When a (11-20)-oriented HgAsP surface in R3m is calculated with r2SCAN+rVV10 (remark: perhaps lowered by a distortion), the surface energy per unit area is 0.67 J/m2.
We ran r2SCAN+rVV10 on a (011)-oriented NaHgF3 surface in Pnma (remark: perhaps lowered by a distortion) and found that its surface energy per unit area is 0.46 J/m2.
We ran r2SCAN+rVV10 on the (11-2) surface of NdS2 in P21/c (remark: may be polar) and found that its surface energy per unit area is 0.88 J/m2.
When a (100)-oriented Sr2CaLa2Zr3O12 surface in P1 is calculated with r2SCAN, the surface energy per unit area is 1.19 J/m2.
When a (310)-oriented Ti5ON4 surface in I4/m is calculated with r2SCAN, the surface energy per unit area is 1.50 J/m2.
When a (001)-oriented MoNiB2 surface in Pnma (NM calculation) is calculated with r2SCAN, the surface energy per unit area is 2.53 J/m2.
We ran r2SCAN on a (110)-oriented SrRh2Ga3 surface in Cmcm and found that its surface energy per unit area is 1.13 J/m2.
When the (210) surface of Al2SiTe in Pna21 is calculated with r2SCAN+rVV10, the surface energy per unit area is 0.78 J/m2.